Simulation summary

RPBE-D3//r2SCAN+rVV10 predicts that atomic Cl adsorbed on bare amorphous InGaZnO4 (coverage 0.86 per nm²) (remark: not checked against measurements; the gap nearly closes, so it's sensitive to the cell and method; one small patch, and a learned potential made the glass) has an adsorption energy (negative if bound) of -1.85 eV and an adsorption energy (against half a free Cl2 molecule) of -0.56 eV.
r2SCAN+rVV10//rev-vdW-DF2 gives the reaction CH3NH2* → CH3NH* + H* on Mo(110) (remark: not checked against measurements) a reaction energy (each species adsorbed separately) of -0.88 eV.
HSE06 on r2SCAN geometries predicts that a Zn atom (bonded to 4 O; 3.95 Å from the defect) at interstitial H (charge -1; as a hydroxyl; nearest metals Zn at 2.5 Å, Zn at 2.6 Å, Zn at 2.6 Å, In at 2.9 Å and In at 2.9 Å) in amorphous In-Ga-Zn-O (In:Ga:Zn = 5:1:3) (remark: such values missed their lab check; a learned potential made the glass; metals trap two of the electrons, and in HSE06 such forms are almost never as stable as charge +1; includes a lasting rearrangement of the glass) has a quadrupole coupling C_Q of ⁶⁷Zn of 24.2 MHz.
transition-state theory with Eckart tunneling on CCSD(T)//ωB97X-D3(BJ) gives gas-phase ligand exchange between MoO2Br2 and Si2H6 to form MoH(O)2Br and SiH3SiH2Br (remark: not checked against measurements; its basis overbinds saddles with such heavy atoms, so the barrier is probably too low) a log10 of the rate constant in cm³ molecule⁻¹ s⁻¹ (100 °C, high-pressure limit) of -30.0, a log10 of the rate constant in cm³ molecule⁻¹ s⁻¹ (200 °C, high-pressure limit) of -26.7, a log10 of the rate constant in cm³ molecule⁻¹ s⁻¹ (300 °C, high-pressure limit) of -24.5 and a log10 of the rate constant in cm³ molecule⁻¹ s⁻¹ (400 °C, high-pressure limit) of -23.0.
RPBE//rev-vdW-DF2 gives the reaction Zr(cyclo[CCHCHCHCH])* → Zr* + cyclo[CCHCHCHCH]* on Si-terminated ZrSi2(021) (axes c < a < b) (remark: this method puts whole depositions too far uphill) a reaction energy (each species adsorbed separately) of 1.01 eV.
transition-state theory on rev-vdW-DF2//r2SCAN+rVV10 gives the reaction C2H5S* + H* → EtSH at a full inhibitor layer of ethanethiol (bound by EtSH + OH* → C2H5S* + H2O; 3.3 per nm²) on non-crystalline HfO2 with 6.7 surface OH groups per square nanometer (1.19 nm² supercell) (remark: r2SCAN+rVV10 missed its lab check on layers' densities and losses; one patch of a glass that a learned potential made; the reference surface relaxed to a lower form) a Arrhenius activation energy of the forward reaction (250 °C) of 0.63 eV, a log10 of the rate constant of the forward reaction in s⁻¹ (250 °C) of 6.5, a log10 of the reverse rate constant in s⁻¹ (250 °C) of 12.5, a Arrhenius activation energy of desorption of the gaseous product (250 °C) of 1.28 eV and a log10 of the rate constant of desorption of the gaseous product in s⁻¹ (250 °C) of 5.0.
r2SCAN+rVV10 predicts that SiCl4 adsorbed on bare Ge(111), with adatoms and rest atoms (2×2) (coverage 0.60 per nm², intact) (remark: at best metastable, as a reacted form is lower in r2SCAN+rVV10) has a shortest nonbonded distance from adsorbate Cl to surface Ge of 3.79 Å and a largest change in Si-Cl bond length on adsorption of 0.003 Å.
r2SCAN+rVV10 predicts that the etch step CF3I(g) → CF3 (on 1 O and 1 Ti) + I (on 1 Ti) (CF3I breaking its C-I bond) on (110) face of rutile TiO2 without adsorbates (1.15 nm² surface cell) (remark: sensitive to the slab's thickness) has a I-C distance at the transition state (a bond that the reaction breaks) of 3.03 Å and a lower bound on the transition state's imaginary frequency of 239 cm-1.
harmonic transition-state theory on r2SCAN+rVV10//rev-vdW-DF2 predicts that the dissociation step SiCl2SiCl3(a) → SiCl3(a) + SiCl2(a) on the Si-terminated (10-11) slab of hexagonal MoSi2 (remark: the same calculation in rev-vdW-DF2 missed its lab check on barriers) has a log10 of the forward rate constant in s⁻¹ (200 °C) of 8.2, a log10 of the forward rate constant in s⁻¹ (300 °C) of 9.0, a log10 of the forward rate constant in s⁻¹ (400 °C) of 9.5 and a log10 of the backward rate constant in s⁻¹ (300 °C, per site at unit coverages) of 1.8.
HSE06+rVV10 on r2SCAN+rVV10 geometries gives single Sb atom on freestanding monolayer 1H-MoS2 with one Mo and three adjacent S atoms removed from the upper face (remark: the same calculation in r2SCAN+rVV10 missed its lab check) a binding energy (at its deepest site, against the free atom, positive if bound) of 2.98 eV, an energy relative to the free atom (at the transition state for passing through) of -1.79 eV, an energy relative to an adatom on the pristine sheet (at its deepest site) of -2.68 eV and an energy relative to an adatom on the pristine sheet (at the transition state for passing through) of -1.49 eV.
B2GP-PLYP-D3(BJ)//ωB97X-D3(BJ) gives the gas-phase dissociation Ru(C2H4)(CO) → Ru(CO) + C2H4 (remark: not checked against measurements; a ground state's spin is unsure) a bond dissociation energy at 0 K of 1.72 eV.
rev-vdW-DF2 gives substitutional Al at a site 1.8 Å below the Ir(100) surface (remark: the real surface reconstructs, unlike this one) a height of Al above the clean surface's top atoms of -1.86 Å, a displacement of Al from the lattice site of 0.04 Å, a distance from Al to the nearest Ir of 2.63 Å, a Bader charge of Al of 2.17 e and a largest displacement of a host atom of 0.05 Å.